Calculated properties

CdAs2 (I4122), +1% biaxial strain in the (110) plane by GGA-PBEsol -> volume 25.0 Å³ per atom